Computed values

DFT (r2SCAN) run on monopotassium phosphoramidate (P2_1/c), T/K = 300 finished: phonon frequency below which 50% of the heat is carried = 56 cm^-1, phonon frequency below which 90% of the heat is carried = 133 cm^-1
DFT (r2SCAN) run on VCr3Mg2S8 (R-3m), T/K = 300 finished: phonon frequency below which 50% of the heat is carried = 53 cm^-1, phonon frequency below which 90% of the heat is carried = 165 cm^-1